First-principles data

| compound | space group | case | functional | conduction-band effective mass [m_0] |
|---|---|---|---|---|
| X2-Y2SiO5 | C2/c | +2% biaxial strain in the (001) plane, other dimensions held | r²SCAN | 0.57 |